With DFT-PBEsol, we obtain for orthorhombic YNaSTe (Cmmm, no. 65) a formation energy of -1.5 eV/atom. Calculations on tetragonal LaRuGeN (P4/nmm, no. 129) with DFT (LDA) yield a formation energy of -0.9 eV/atom. Calculations on trigonal Mg6Ir2Rh (P-3m1, no. 164) with DFT-PBEsol yield a formation energy of -0.3 eV/atom. Calculations on Cs2CaH2F2 (I4/mmm) with optB88-vdW yield a formation energy of -2.2 eV/atom. With BEEF-vdW, we obtain for BaMg2AgGe (I4mm) (remark: doubtful: it includes the strain energy of another functional's geometry) a formation energy of -0.4 eV/atom. With DFT-PBEsol, we obtain for SrCaPtZn (F-43m) a formation energy of -0.4 eV/atom. Calculations on rhombohedral NiPt2Te6 (R-3, no. 148) with DFT-HSE06 (remark: doubtful: it includes the strain energy of another functional's geometry) yield a formation energy of -0.4 eV/atom. Calculations on Sb2Te5 (C2/m) with rev-vdW-DF2 yield a formation energy of 0.0 eV/atom. With PET-OMat-S+D3(BJ) (machine-learned potential), we obtain for monoclinic In3GaAlAs5 (Cm, no. 8) a formation energy of -0.2 eV/atom. With SevenNet-l3i5 (machine-learned potential), we obtain for TaRuIrCo (Pmmm) a formation energy of -0.4 eV/atom. Calculations on orthorhombic Cd3Te2Se (Cmc2_1, no. 36) with DFT-r2SCAN yield a formation energy of -0.6 eV/atom. Calculations on monoclinic ordered Hf0.5Ti0.5Te2 (P2/m, no. 10) with HSE06+D3(BJ) yield a formation energy of -0.9 eV/atom.